First-principles data

compound & symmetry & system & theory & remark & result \\
\hline
bond scission in adsorbed NHNH to give 2 NH* on Ir(111) & - & - & rev-vdW-DF2 & this method missed its lab check & activation energy from the adsorbed reactant 1.05 eV; E$_{TS}$ relative to the gas-phase reactant -1.10 eV \\
Si2H6 adsorbed on TiN(111), with a full layer of O in the places of the next N, and H on one O in three & - & coverage 1.08 per nm², intact & vdW-DF2 & not checked against measurements; an idealized termination & electronic adsorption energy ΔE$_{ads}$, exothermic negative -0.43 eV \\
amorphous In-Ga-Zn oxide (In:Ga:Zn = 1:1:2) & - & O atom (neighbours Ga at 1.91 Å (which has 4 O), Zn at 2.00 Å (4 O), Zn at 2.03 Å (4 O), In at 2.27 Å (4 O); 2.77 Å from the defect) at an O vacancy (charge +1; the missing O was bonded to 1 In and 2 Zn; nearest metals Zn at 2.0 Å, Zn at 2.3 Å, In at 2.3 Å, Ga at 3.3 Å and Ga at 3.5 Å) & LAK on r2SCAN geometries & not checked against measurements; a learned potential made the glass; it may ionize in a larger cell; this form is never the stable one in HSE06 & A$_{iso}$(¹⁷O) -108 MHz; smallest-magnitude principal value of the ¹⁷O hyperfine tensor -101 MHz; intermediate-magnitude ¹⁷O A-tensor principal component -102 MHz; ¹⁷O hyperfine principal value (largest in magnitude) -120 MHz \\
amorphous Si3N4 with 4.3 NH2 and 4.3 NH per nm² & - & reaction RuCpEt(CO)2 → Ru(C5H5)Et(CO)* + CO (RuCpEt(CO)2 = dicarbonyl(cyclopentadienyl)(ethyl)ruthenium) at a full inhibitor layer of acetylacetone (enol) (bound by Hacac + NH2* → C5H7O2* + NH3; 3.4 per nm²), 1.16 nm² cell, gas at 10 Pa & transition-state theory on optB88-vdW//r2SCAN+rVV10 & not checked against measurements; a structure isn't fully relaxed; from a constrained structure, not a true saddle; its edge-sharing tetrahedra may be unusually reactive; one patch of a glass that a learned potential made; the final products' energy is unknown; the slab has a lower form; with estimated vibrations & common logarithm of the net per-site reaction rate in s⁻¹ at 150 °C, competition from other reactions ignored -81.1; common logarithm of the net per-site reaction rate in s⁻¹ at 250 °C, competition from other reactions ignored -65.7; common logarithm of the net per-site reaction rate in s⁻¹ at 350 °C, competition from other reactions ignored -55.2 \\
4H-SiC & P63mc & Pd migration by the interstitial mechanism, path: the lowest for long-range travel within one plane, charge 0 & DFT-HSE06 & not checked against measurements & activation barrier for hopping 0.87 eV \\
(0001) face of ruthenium with 25% of its hcp hollows filled by oxygen in a 2×2 superstructure & - & Si atom (in C3H7ClSi; bonded to C and Cl, and to O and Ru of the surface) of reacted Si(nPr)Cl3 (split into C3H7ClSi (on O and Ru) and 2 × Cl (on Ru)), surface concentration Γ = 0.99 nm⁻² & r2SCAN on r2SCAN+rVV10 geometries & other products may be lower & ground-state Bader charge of Si 2.24 e; Q$_{Bader}$ of Si (final state, incl. core-hole charge) 1.50 e; ΔN$_{Bader}$ of the adsorbate (core-hole state minus ground state, overestimates charge transfer) 1.20 \\
gas-phase dissociation C5F12⁺ → n-C4F9 + CF3⁺ & - & parent molecule: perfluoropentane & ωB97M-V//ωB97X-D3(BJ) & not checked against measurements & dissociation energy at 0 K 1.03 eV \\
amorphous Al$_{2}$O$_{3}$ surface bearing 7.2 OH groups per nm² & - & reaction O-[C4H12NSi]* + Ru(EtCp)2 → O-Ru(EtCp)* + [C4H12NSi]EtCp (Ru(EtCp)2 = bis(ethylcyclopentadienyl)ruthenium) at a full inhibitor layer of bis(dimethylamino)dimethylsilane (bound by SiMe2(NMe2)2 + H* → SiC4H12N* + C2H7N; 1.8 per nm²), less one molecule per cell,, simulation cell cross-section 1.11 nm² & r2SCAN+rVV10 & not checked against measurements; a higher saddle may lie on the way; from a constrained structure, not a true saddle; one patch of a glass that a learned potential made; the slab has a lower form & apparent activation energy relative to the separated reactants 3.08 eV; reaction barrier from the adsorbed state 4.25 eV \\